DFT results

HSE06 hybrid DFT predicts that ordered In$_{0.5}$Al$_{0.25}$Ga$_{0.25}$Se in I$\bar{4}$2m has a lowest optical phonon at the zone centre (negative if imaginary) of 30.68 cm⁻¹.

r2SCAN meta-GGA predicts that ordered Ta$_{1.5}$Nb$_{0.5}$Cr in P4/mmm (on the lattice of Ta3NbMo2) has a lowest optical phonon at the zone centre (negative if imaginary) of 36.36 cm⁻¹.

PET-OMat-S (machine-learned potential) gives CaAu2In2 in I4/mmm a lowest optical phonon at the zone centre (negative if imaginary) of 32.38 cm⁻¹.

PET-OMat-S (machine-learned potential) gives Zr$_2$AuZn in P4/mmm a lowest optical phonon at the zone centre (negative if imaginary) of 84.70 cm⁻¹.

PET-OMAD-S (machine-learned potential) gives Li$_2$PbGeSe$_2$S$_2$ in Fmm2 a lowest optical phonon at the zone centre (negative if imaginary) of 10.34 cm⁻¹.

SevenNet-l3i5 (machine-learned potential) predicts that Ni$_5$ZnSe in P4/mmm has a lowest optical phonon at the zone centre (negative if imaginary) of 103.6 cm⁻¹.

PET-OMat-S (machine-learned potential) gives ZnSiAs2 in R3m (at 6 GPa) a lowest optical phonon at the zone centre (negative if imaginary) of 47.40 cm⁻¹.

MACE-MPA-0 (machine-learned potential) gives HfZrRu2Sb2 in P-4m2 a lowest optical phonon at the zone centre (negative if imaginary) of 94.50 cm⁻¹.